Ba3P2Se8 [P21/c], Na replacing Ba, on the 4e position, fractional coordinates 0.42, 0.52, 0.33
functional: r2SCAN+rVV10 with HSE06 band edges
ZPL energy for electron capture by the 0 charge state: 1.67 eV
relaxation energy for electron capture in charge state 0: 0.82 eV
average phonon energy ⟨ħω⟩ for electron trapping at a defect of charge 0: 23 meV
lower limit of the Huang-Rhys parameter for electron capture at q = 0: 35.1
configuration-coordinate crossing-point barrier for electron capture by the 0 charge state: 0.22 eV
emission maximum assuming radiative electron capture by a center of charge 0: 0.85 eV

c-Si, C at an interstitial site
functional: r2SCAN with HSE06 band edges
ZPL energy for electron capture by the +1 charge state: 0.72 eV
relaxation energy for electron capture in charge state +1: 0.16 eV
emission maximum assuming radiative electron capture by a center of charge +1: 0.55 eV
FWHM at 300 K of the luminescence from electron capture by a centre of charge +1: 0.25 eV

Cu2O [Pn-3m], Cd replacing Cu
functional: HSE06
ZPL energy for hole capture by the 0 charge state: 1.27 eV
dFC (hole capture, initial charge state 0): 0.29 eV
mean phonon energy ħω for hole capture at q = 0: 38 meV
classical nonradiative hole-trapping barrier (defect charge 0 before capture): 0.84 eV
free-to-bound emission peak (radiative hole capture, initial q = 0): 0.98 eV
free-to-bound emission linewidth at 300 K (hole capture in charge state 0): 0.31 eV

BiZn2VO6 [P-1], Zn-on-Bi antisite defect
functional: r2SCAN with HSE06 band edges
ZPL energy for electron capture by the 0 charge state: 2.81 eV
relaxation energy for electron capture in charge state 0: 0.68 eV
average phonon energy ⟨ħω⟩ for electron trapping at a defect of charge 0: 51 meV
configuration-coordinate crossing-point barrier for electron capture by the 0 charge state: 1.65 eV
emission maximum assuming radiative electron capture by a center of charge 0: 2.12 eV
FWHM at 300 K of the luminescence from electron capture by a centre of charge 0: 0.51 eV